Simulation summary

At the r2SCAN+rVV10 level, neutral antisite Pt on the Ni sublattice (PtNi) (site 2 of 2) in PtNi$_2$Ga (I$\bar{4}$m2) (32-atom simulation cell) shows a density of states within about 0.4 eV of the Fermi level of 1.097 states/eV per atom. According to OFR2, Co2PdNi (P-6m2) has a density of states within about 0.4 eV of the Fermi level of 1.048 states/eV per atom, a spin polarisation near the Fermi level of -66.06 % and a largest spin moment on one atom of 1.812 μB. According to r2SCAN+SOC, Hf on the Y site (HfY) (14-fold site) in MgY$_4$Rh$_5$ (P4/mmm) (site fraction 1/16) has a density of states within about 0.4 eV of the Fermi level of 0.406 states/eV per atom. At the DFT (LDA) level, a neutral Ni monovacancy (VNi) (6-fold site) in Ni$_5$GaSe$_8$ (I$\bar{4}$m2) (28-atom simulation cell) shows a density of states within about 0.4 eV of the Fermi level of 0.667 states/eV per atom.